* Al<sub>2</sub>MgSiAs<sub>4</sub> in P-42m: r²SCAN computed energy gap 0.72 eV
* Ti2Pt2AlSb in I-42d, (111) surface: PBEsol (remark: may be polar) surface energy 1.85 J m-2
* LiGeTaO<sub>5</sub> in P2<sub>1</sub>/c, (100)-oriented surface: r2SCAN+rVV10 surface energy 1.10 J m-2
* CaMg5Ta2O2N6 in Imm2: r²SCAN computed energy gap 2.06 eV
* Al<sub>2</sub>CdSiN<sub>4</sub> in Pmn2<sub>1</sub>: r2SCAN+rVV10 computed energy gap 2.93 eV
* Al<sub>6</sub>Fe<sub>7</sub> in P-1: r²SCAN density 5.79 g/cc, energy relative to the most stable decomposition products 89 meV/atom, cohesive energy 4.32 eV per atom, density of states at the Fermi level 0.54 per eV per atom
* zinc blende germanium carbide in F-43m, temperature: 300: r2SCAN+rVV10 lattice thermal conductivity along [001] at room temperature obtained by solving the BTE with r2SCAN force constants 275.27 W/mK
* ordered LaGa<sub>1.5</sub>Al<sub>0.5</sub>N<sub>3</sub> in P1, start: r²SCAN: GW (G0W0@r2SCAN) computed energy gap 2.87 eV
* Zr-umbite (K<sub>2</sub>ZrSi<sub>3</sub>O<sub>9</sub>·H<sub>2</sub>O): r²SCAN average volume per atom 13.7 Å³ per atom
* AlMoSi in P3<sub>1</sub>12: r²SCAN total magnetic moment per atom 0.00 μB per atom
* NbSn in P6/mmm: r²SCAN average volume per atom 23.4 Å³ per atom
* Cu7Be6 in R-3m: r²SCAN density 6.56 g/cc, energy relative to the most stable decomposition products 23 meV/atom, cohesive energy 3.93 eV per atom, density of states at the Fermi level 0.32 per eV per atom